Simulation summary

YScSbSe (space group R3m) was studied in r2SCAN+rVV10, where its density of states at the Fermi level with spin-orbit coupling equals 0.46 per eV per atom.
Within DFT (r2SCAN), Pr₃Sn intermetallic (space group Pm-3m, cubic) is found to have a density of states at the Fermi level with spin-orbit coupling of 1.22 per eV per atom.
Pd₂Pt₃Zn₄ intermetallic (space group P-3m1, trigonal) was studied in DFT (r2SCAN), where its density of states at the Fermi level with spin-orbit coupling equals 0.25 per eV per atom.
silver neptunium zirconium sulfide (AgNpZrS₄) (space group Imma, orthorhombic) was studied in DFT (r2SCAN), where its density of states at the Fermi level with spin-orbit coupling equals 0.17 per eV per atom.